Calculated properties

| Formula | Space group | Case | Theory | Remark | Result | experiment |
|---|---|---|---|---|---|---|
| Cd$_2$CuInSe$_4$ | No. 8 | - | rev-vdW-DF2 | - | maximum zone-centre vibrational frequency of the computational cell 196.7 cm^-1 | - |
| GaBiSe$_2$ | No. 12 | - | MACE-MPA-0 (machine-learned potential) | - | maximum zone-centre vibrational frequency of the computational cell 136.1 cm^-1 | - |
| MgCdV$_2$O$_7$ | No. 5 | - | DFT-LDA | - | maximum zone-centre vibrational frequency of the computational cell 913.9 cm^-1 | - |
| zinc-blende CdS | F-43m | - | PBEsol+D4 | - | maximum zone-centre vibrational frequency of the computational cell 292.8 cm^-1 | - |
| MgYAg2 | P4/mmm | - | PET-OMAD-S (machine-learned potential) | - | maximum zone-centre vibrational frequency of the computational cell 219.4 cm^-1 | - |
| BaCa$_4$Bi$_2$O$_2$ | No. 25 | - | hybrid DFT (HSE06) | - | maximum zone-centre vibrational frequency of the computational cell 433.6 cm^-1 | - |
| Sb3AsO2S4 | Cm | - | r2SCAN+D3(BJ) | - | maximum zone-centre vibrational frequency of the computational cell 699.9 cm^-1 | - |
| K$_3$Ag$_3$P$_2$ | No. 166 | - | DFT (PBEsol) | - | maximum zone-centre vibrational frequency of the computational cell 322.1 cm^-1 | - |
| orthorhombic lanthanum gallate | No. 62 | - | DFT (r2SCAN) | - | maximum zone-centre vibrational frequency of the computational cell 707.7 cm^-1 | - |
| RbCdIrBr$_6$ | No. 149 | - | hybrid DFT (HSE06) | - | maximum zone-centre vibrational frequency of the computational cell 224.8 cm^-1 | - |
| Sc2Ti2O7 | C2/m | - | DFT (PBEsol) | - | maximum zone-centre vibrational frequency of the computational cell 870.9 cm^-1 | - |
| K$_2$Ba$_2$GaBO$_6$ | No. 8 | - | SevenNet-0 (machine-learned potential) | - | maximum zone-centre vibrational frequency of the computational cell 1149 cm^-1 | - |
| nickel oxide | No. 166 | -2.25% uniaxial strain along [11-20] | DFT-LDA | - | maximum zone-centre vibrational frequency of the computational cell 436.9 cm^-1; largest on-site spin moment 1.192 Bohr magnetons; E$_{strained}$ − E$_{unstrained}$ 2.257 meV atom⁻¹; σ$_{uniaxial}$ (tensile > 0) -3.722 GPa | unstrained NiO (NaCl type, rhombohedrally distorted, R-3m): ordered moment 1.8 μB (for Ni) |
| CsKRb$_2$Li$_4$Te$_4$ | No. 107 | - | DFT (r2SCAN) | - | maximum zone-centre vibrational frequency of the computational cell 318.4 cm^-1; energy relative to the composition-weighted average of CsRbLi$_2$Te$_2$ and KRbLi$_2$Te$_2$ in their P4mm forms 2.066 meV atom⁻¹ | - |
| yttrium oxyselenide | No. 139 | - | MACE-MPA-0 (machine-learned potential) | - | maximum zone-centre vibrational frequency of the computational cell 571.1 cm^-1 | - |
| Cu2AlGaSe2Te2 | C2 | - | hybrid DFT (HSE06) | - | maximum zone-centre vibrational frequency of the computational cell 336.0 cm^-1; energy relative to the composition-weighted average of CuAlSeTe and CuGaSeTe in their I212121 forms 0.646 meV atom⁻¹ | - |
| Sc3Tl2InTe6 | C2/m | - | DFT (r2SCAN) | - | maximum zone-centre vibrational frequency of the computational cell 233.4 cm^-1; energy relative to the composition-weighted average of ScInTe$_2$ and ScTlTe$_2$ in their R$\bar{3}$m forms 0.840 meV atom⁻¹ | - |
| RbScC$_2$S$_4$O$_2$ | No. 2 | - | DFT (r2SCAN) | doubtful: two programs disagree under PBEsol | maximum zone-centre vibrational frequency of the computational cell 1427 cm^-1 | - |
| In$_4$PN$_3$ | No. 215 | - | DFT (r2SCAN) | - | maximum zone-centre vibrational frequency of the computational cell 499.5 cm^-1; energy relative to the composition-weighted average of InP and InN in their F$\bar{4}$3m forms 131.2 meV atom⁻¹ | - |
| Zr3Te2Se | R32 | - | DFT-LDA | - | maximum zone-centre vibrational frequency of the computational cell 242.2 cm^-1; energy relative to the composition-weighted average of ZrTe and ZrSe in their P$\bar{6}$m2 forms 44.75 meV atom⁻¹ | - |
| VIrO$_4$ | No. 65 | - | PET-OMat-S (machine-learned potential) | - | maximum zone-centre vibrational frequency of the computational cell 671.2 cm^-1 | - |
| ilmenite-type magnesium metastannate | - | - | DFT (r2SCAN) | - | maximum zone-centre vibrational frequency of the computational cell 640.0 cm^-1 | - |
| GaAl$_3$Sb$_4$ | No. 25 | - | DFT (r2SCAN) | - | maximum zone-centre vibrational frequency of the computational cell 335.0 cm^-1 | - |
| Ag2Al2SeS3 | C2 | - | DFT (r2SCAN) | - | maximum zone-centre vibrational frequency of the computational cell 437.5 cm^-1 | - |
| InGaTe$_2$S | No. 8 | - | rVV10 | - | maximum zone-centre vibrational frequency of the computational cell 289.8 cm^-1; energy relative to the composition-weighted average of InGaS$_3$ and InGaTe$_3$ in their Cmc21 forms 54.29 meV atom⁻¹ | - |
| Sc$_3$In$_3$Al$_2$N$_8$ | No. 10 | - | r2SCAN+D3(BJ) | - | maximum zone-centre vibrational frequency of the computational cell 686.3 cm^-1 | - |
| La3Sc2P4As | Immm | - | SevenNet-l3i5 (machine-learned potential) | - | maximum zone-centre vibrational frequency of the computational cell 293.7 cm^-1; energy relative to the composition-weighted average of La$_5$P$_4$As and Sc$_5$P$_4$As in their Immm forms 100.4 meV atom⁻¹ | - |
| KNa$_2$TlBr$_4$ | No. 10 | - | DFT (r2SCAN) | - | maximum zone-centre vibrational frequency of the computational cell 160.8 cm^-1 | - |
| BeZnSe2 | Pmc21 | - | DFT (PBEsol) | - | maximum zone-centre vibrational frequency of the computational cell 524.3 cm^-1 | - |
| ScInN$_2$ | No. 115 | - | DFT-LDA | - | maximum zone-centre vibrational frequency of the computational cell 636.7 cm^-1 | - |
| CdCl$_3$ | No. 5 | - | DFT (PBEsol) | - | maximum zone-centre vibrational frequency of the computational cell 288.1 cm^-1 | - |
| InAl3P3As | Amm2 | - | MACE-MPA-0+D3(BJ) (machine-learned potential) | - | maximum zone-centre vibrational frequency of the computational cell 433.2 cm^-1 | - |